Calculated properties

CuSbAs$_2$ in I$\bar{4}$2d, (112) surface
functional: r2SCAN meta-GGA
remark: on the As side of (112), next to As
r²SCAN barrier height E$_b$ for dissociative chemisorption of gaseous H$_2$: 0.75 eV
energy of dissociatively adsorbed H$_2$ with adjacent fragments, using the r²SCAN functional: -0.92 eV
TS energy for H$_2$ bond scission calculated with the r2SCAN meta-GGA: 0.75 eV

Ni2SnSb in Pmmn, (101) surface
functional: r2SCAN meta-GGA
remark: on (101), nearest to Ni
r²SCAN barrier height E$_b$ for dissociative chemisorption of gaseous H$_2$: 0.21 eV

Cu$_7$Pd$_{24}$InS$_{14}$ in Cm, (001) surface
functional: r2SCAN meta-GGA
remark: on the Pd2InS side of (001), nearest to Pd
r²SCAN barrier height E$_b$ for dissociative chemisorption of gaseous H$_2$: 0.06 eV

ZrSi$_2$ in Cmcm, (021) surface
functional: r2SCAN meta-GGA
remark: on (021), nearest to Si
r²SCAN barrier height E$_b$ for dissociative chemisorption of gaseous H$_2$: 0.26 eV
activation barrier E$_a$ for H$_2$(ads) dissociation calculated with the r2SCAN functional: 0.35 eV
TS energy for H$_2$ bond scission calculated with the r2SCAN meta-GGA: 0.26 eV
energy of dissociatively adsorbed H$_2$ with adjacent fragments, using the r²SCAN functional: -0.07 eV

Zr$_2$NiSi$_4$SbTe in I4mm, (001) surface
functional: r2SCAN meta-GGA
remark: on the Sb side of (001), next to Sb
r²SCAN barrier height E$_b$ for dissociative chemisorption of gaseous H$_2$: 1.1 eV
TS energy for H$_2$ bond scission calculated with the r2SCAN meta-GGA: 1.10 eV
energy of dissociatively adsorbed H$_2$ with adjacent fragments, using the r²SCAN functional: 0.20 eV

LiNi2H3 in I4/mmm, (001) surface
functional: r2SCAN meta-GGA
remark: on the NiH side of (001), next to Ni
r²SCAN barrier height E$_b$ for dissociative chemisorption of gaseous H$_2$: 0.14 eV
activation barrier E$_a$ for H$_2$(ads) dissociation calculated with the r2SCAN functional: 0.32 eV
TS energy for H$_2$ bond scission calculated with the r2SCAN meta-GGA: 0.14 eV
energy of dissociatively adsorbed H$_2$ with adjacent fragments, using the r²SCAN functional: -0.27 eV

Ni$_2$ZnGa in Fm$\bar{3}$m, (110) surface
functional: r2SCAN meta-GGA
remark: on (110), nearest to Ni
r²SCAN barrier height E$_b$ for dissociative chemisorption of gaseous H$_2$: 0.14 eV

La$_3$YO$_6$ in R$\bar{3}$, (21$\bar{3}$4) surface
functional: r2SCAN meta-GGA
remark: on (21−34), next to La and O
r²SCAN barrier height E$_b$ for dissociative chemisorption of gaseous H$_2$: 0.19 eV
activation barrier E$_a$ for H$_2$(ads) dissociation calculated with the r2SCAN functional: 0.31 eV
TS energy for H$_2$ bond scission calculated with the r2SCAN meta-GGA: 0.19 eV
energy of dissociatively adsorbed H$_2$ with adjacent fragments, using the r²SCAN functional: -0.15 eV